Computed values

1. SrMn2F6 (No. 162): HSE06 highest spin moment of any atom 4.471 μ_B
2. Pb5Se3Te2(010) slab (No. 71), 12.5 Å film: PET-OMat-S (machine-learned potential) γ_surf 0.09 J/m2
3. CsNa2Bi (Pmmn), neutral Cs vacancy, 32-atom cell: PBEsol DOS within ~0.4 eV of E_F 0.720 states/eV per atom
4. Sc3Zr2Co2(001) slab (No. 12), 14.9 Å film: BEEF-vdW DOS within ~0.2 eV of E_F 1.354 states/eV per atom
5. Ba3RuN3 (P63/m): HSE06 (remark: doubtful: it includes the strain energy of another functional's geometry) E_form -0.42 eV per atom
6. Lu5Ge3O (No. 193), neutral O vacancy, 36-atom cell, from the pure elements: MACE-MPA-0 (machine-learned potential) defect formation energy 6.29 eV
7. Pb4Cd3S7 (No. 8), neutral Cd vacancy (site 3 of 3), 42-atom cell, from the pure elements: PET-MAD-S 1.6 (machine-learned potential) defect formation energy 2.00 eV
8. TaW3S4Se4 (No. 6), Nb-for-W substitution (site 3 of 3), 1 in 6: HSE06+D3(BJ) (remark: doubtful: it includes the strain energy of another functional's geometry) substitution energy -0.81 eV
9. Pt3Cu5 (R-3m), neutral Pt-on-Cu antisite (site 1 of 3), 32-atom cell, Cu-rich: PBEsol defect formation energy 0.33 eV
10. MgZnSe2 (Cm): HSEsol+SOC calculated maximum bandgap in the neighbourhood of the Fermi energy 2.662 eV, calculated energy of the lowest unoccupied state relative to the highest occupied state 2.662 eV
11. SrLaSi3(001) slab (No. 63), 14.1 Å film: PBEsol γ_surf 0.77 J/m2
12. Ni2AuSn (No. 139), Pb-for-Sn substitution, 1 in 8: vdW-DF-C09 DOS within ~0.4 eV of E_F 0.589 states/eV per atom
13. Pd2Cu3Ga8 (No. 65), Si-for-Ga substitution (next to 4 Cu, 4 Ga and 2 Pd), 1 in 16: HSE06 DOS within ~0.4 eV of E_F 0.258 states/eV per atom
14. MgAuF5 (No. 2), neutral F vacancy (site 2 of 3), 28-atom cell: r2SCAN net spin magnetisation per cell 1.001 μ_B, highest spin moment of any atom 0.578 μ_B
15. YPtPdIn(110) slab (No. 216), 7.1 Å film: PBEsol DOS within ~0.2 eV of E_F 0.592 states/eV per atom
16. Co2NiPtCu6 (Pm): r2SCAN magnetic moment 0.35 μ_B/atom